With r²SCAN+rVV10, we obtain for an Ag3PS4(010) (Pmn2_1)/Cu2CdSiS4(010) (Pmn2_1) stack a work of separation of 0.73 J/m², a shortest distance across of 2.29 Å and an interface dipole of 0.10 eV.
With r²SCAN+rVV10, we obtain for a SrGeO3(11-1) (C2/c)/InN(10-10) (P6_3mc) stack a work of separation of 1.02 J/m², a shortest distance across of 1.90 Å and an interface dipole of -0.39 eV.
With r²SCAN+rVV10, we obtain for the interface between Al3Sc(111) and ruthenium diboride-type RuB2(110) (remark: this method failed its lab check) a work of separation of 3.27 J/m², a work of adhesion (at most twice the metal's surface energy) of 3.00 J/m² and a contact angle of 0 degrees.
Calculations on a Cs2S3(010) (Cmc2_1)/Cu2ZnGeSe4(001) (I-42m) stack with r²SCAN+rVV10 yield a work of separation of 0.50 J/m², a shortest distance across of 2.21 Å and an interface dipole of -1.82 eV.
With r²SCAN+rVV10, we obtain for Pd(001) on V-ended V2AlC(0001) (211 MAX structure) (remark: this method failed its lab check) a work of separation of 5.14 J/m², a work of adhesion (at most twice the metal's surface energy) of 4.20 J/m² and a contact angle of 0 degrees.
With r²SCAN+rVV10, we obtain for a ZrPtGe(001) (Pnma)/BAs(111)B (F-43m) stack (remark: this method failed a lab check: work of separation) a work of separation of 2.49 J/m².
Calculations on the interface between Ru(0001) and andalusite-type Al2SiO5(001) with r²SCAN+rVV10 (remark: this method failed a lab check: a work of adhesion's change between two substrates) yield a work of separation of 1.09 J/m², a work of adhesion (at most twice the metal's surface energy) of 1.09 J/m² and a contact angle of 132 degrees.
Calculations on Fm-3m Pd(110) on P212121 Ag2GeO3(001) with r²SCAN+rVV10 (remark: this method failed a lab check: work of separation) yield a work of separation of 2.23 J/m².
Calculations on a MoP(0001) (P-6m2)/Sb2Te3(0001) (R-3m) stack with r²SCAN+rVV10 (remark: this method failed a lab check: work of separation) yield a work of separation of 2.54 J/m².
With r²SCAN+rVV10, we obtain for an Y4C5(010) (Pbam)/Y2GeO5(20-1) (C2/c) stack (remark: this method failed a lab check: work of separation) a work of separation of 1.70 J/m².
With r²SCAN+rVV10, we obtain for Pna21 MgSiN2(010) on Pnma GeS(001) a work of separation of 0.74 J/m², a shortest distance across of 1.89 Å and an interface dipole of -0.87 eV.
Calculations on the interface between Pb(111) and orthorhombic perovskite-type LaGaO3(120) with r²SCAN+rVV10 (remark: this method failed a lab check: a work of adhesion's change between two substrates) yield a work of separation of 0.53 J/m², a work of adhesion (at most twice the metal's surface energy) of 0.53 J/m² and a contact angle of 82 degrees.
Calculations on a ScAl3(110) (Pm-3m)/ScVO4(101) (I4_1/amd) stack with r²SCAN+rVV10 (remark: this method failed a lab check: work of separation) yield a work of separation of 1.53 J/m².
Calculations on Rh(001) on HfO2(210) (polar orthorhombic hafnia structure) with r²SCAN+rVV10 (remark: this method failed a lab check: a work of adhesion's change between two substrates) yield a work of separation of 1.78 J/m², a work of adhesion (at most twice the metal's surface energy) of 1.78 J/m² and a contact angle of 115 degrees.
Calculations on the interface between CuPd(110) and TiO2(101) (anatase type) with r²SCAN+rVV10 (remark: this method failed a lab check: a work of adhesion's change between two substrates) yield a work of separation of 0.99 J/m², a work of adhesion (at most twice the metal's surface energy) of 0.99 J/m² and a contact angle of 120 degrees.
Calculations on P63/mmc MoSe2(0001) on I4/mcm RbN3(112) with r²SCAN+rVV10 yield a work of separation of 0.26 J/m², a shortest distance across of 3.26 Å and an interface dipole of 0.33 eV.
With r²SCAN+rVV10, we obtain for the interface between Ni(111) and fluorite-type CdF2(110) (remark: this method failed a lab check: a work of adhesion's change between two substrates) a work of separation of 1.32 J/m², a work of adhesion (at most twice the metal's surface energy) of 1.32 J/m² and a contact angle of 118 degrees.
Calculations on Pnma PtGe(101) on P63/mmc Ta2GaC(0001) with r²SCAN+rVV10 yield a work of separation of 4.31 J/m², a shortest distance across of 2.57 Å and a contact potential of -0.08 eV.
With r²SCAN+rVV10, we obtain for P4/mmm TiAl(101) on R-3 ZnGeO3(0001) (remark: this method failed a lab check: work of separation) a work of separation of 1.46 J/m².
Calculations on an AlP(110) (F-43m)/In2Ge2O7(110) (C2/m) stack with r²SCAN+rVV10 yield a work of separation of 1.81 J/m², a shortest distance across of 1.78 Å and an interface dipole of 0.51 eV.
With r²SCAN+rVV10, we obtain for a PtSn(10-10) (P6_3/mmc)/Pb(110) (Fm-3m) stack a work of separation of 1.27 J/m², a shortest distance across of 2.85 Å and a contact potential of 0.63 eV.
Calculations on a HfGe2(010) (Cmcm)/Bi2GeO5(100) (Cmc2_1) stack with r²SCAN+rVV10 (remark: this method failed a lab check: work of separation) yield a work of separation of 2.53 J/m².
Calculations on a ScAl3N4(010) (Cm) [wurtzite (11-20)]/SiGe(110) (F-43m) stack with r²SCAN+rVV10 yield a work of separation of 2.16 J/m², a shortest distance across of 1.75 Å and an interface dipole of -1.98 eV.
Calculations on a Li(111) (Im-3m)/NdGa2(0001) (P6/mmm) stack with r²SCAN+rVV10 yield a work of separation of 2.23 J/m², a shortest distance across of 2.60 Å and a contact potential of -1.44 eV.
With r²SCAN+rVV10, we obtain for a K2PdCl4(001) (P4/mmm)/ZrO2(100) (Pca2_1) stack a work of separation of 0.21 J/m², a shortest distance across of 2.70 Å and an interface dipole of -0.76 eV.
With r²SCAN+rVV10, we obtain for a PrB6(111) (Pm-3m)/MgAl2O4(111) (Fd-3m) stack (remark: this method failed a lab check: work of separation) a work of separation of 2.37 J/m².
Calculations on Fm-3m NdTe(100) on Fm-3m Rh(111) with r²SCAN+rVV10 yield a work of separation of 2.72 J/m², a shortest distance across of 2.59 Å and a contact potential of -2.22 eV.
With r²SCAN+rVV10, we obtain for a LuIr2(100) (Fd-3m)/CaSnO3(100) (Pnma) stack (remark: this method failed a lab check: work of separation) a work of separation of 2.86 J/m².
With r²SCAN+rVV10, we obtain for a Nb3Te4(10-10) (P6_3/m)/Si3Ge(110) (P-4m2) [diamond structure (100)] stack (remark: this method failed a lab check: work of separation) a work of separation of 1.23 J/m².
With r²SCAN+rVV10, we obtain for the interface between Ru(0001) and HfO2(001) (tetragonal zirconia type) (remark: this method failed a lab check: a work of adhesion's change between two substrates) a work of separation of 1.56 J/m², a work of adhesion (at most twice the metal's surface energy) of 1.56 J/m² and a contact angle of 121 degrees.
With r²SCAN+rVV10, we obtain for an InGaP2(100) (P-4m2) [zincblende (110)]/CuGaSe2(110) (I-42d) stack a work of separation of 1.49 J/m², a shortest distance across of 2.21 Å and an interface dipole of 0.07 eV.
Calculations on a TiO(20-1) (C2/m)/CaB2O4(101) (Pbcn) stack with r²SCAN+rVV10 (remark: this method failed a lab check: work of separation) yield a work of separation of 1.31 J/m².